Within DFT-PBEsol, cubic K2MgZnF6 [Fm-3m, #225] is found to have a ΔEf of -2.93 eV/atom.
Within AM05, tetragonal La2Ni2AlSi [P4mm, #99] is found to have a ΔEf of -0.60 eV/atom.